crystal & system & method & remark & result \\
\hline
perovskite SrTiO3 with 1 La for Sr and 1 Al for Ti in 4 formula units & lowest arrangement found, (110) film at +2% biaxial strain, space group P1, pseudocubic axes a ≤ b & r²SCAN+rVV10 & not checked against measurements; functionals disagree on how polar it is; for one orientation of the dopants; omits the quantum motion that keeps real SrTiO3 non-polar; includes local shifts around the defects & average polar displacement of Ti along a 0.016 Å; b component of the average Ti polar displacement 0.038 Å; polar displacement parallel to c averaged over titanium sites 0.007 Å \\
Cu segregant at the coincidence interface between Mo(110) and β-Si$_{3}$N$_{4}$(0001) & one impurity atom per 1.05 nm², near-coincidence match of 15:2 surface cells, in-plane rotation 19.5°, misfit accommodated by straining Si$_{3}$N$_{4}$ 3.6% and 1.5% & r2SCAN & not checked against measurements; an idealized interface, with no sites tried inside the Si3N4 & ΔE$_{seg}$ for the most stable segregation site, bulk Mo substitutional reference (negative = attractive) -1.29 eV \\
TiN(111), with a full layer of O in the places of the next N, and H on one O in three, carrying the product of O-H* + MoO2Cl2 → O-MoO2Cl* + HCl & H2 adsorbed, 0.93 nm² supercell, gas pressure 10 Pa & transition-state theory on r²SCAN+rVV10 & not checked against measurements; includes a surface proton's move & log10 θ$_{eq}$ of the intact molecule at 250 °C, neglecting reactions -8.4 \\
bare ruthenium(0001) & reaction [C3H8N]* + Hf(NMe2)4 → NMe2* + [C3H8N]Hf(NMe2)3* (Hf(NMe2)4 = tetrakis(dimethylamido)hafnium) at a full inhibitor layer of trimethylamine (bound by NMe3 → C3H8N* + ½ H2; 3.2 per nm²), less one molecule per cell,, 1.57 nm² supercell, gas pressure 10 Pa & transition-state theory on rev-vdW-DF2//r²SCAN+rVV10 & not checked against measurements; from a constrained structure, not a true saddle; with estimated vibrations & decadic logarithm of the rate coefficient in s⁻¹ for reaction out of the adsorbed state at 250 °C -0.8 \\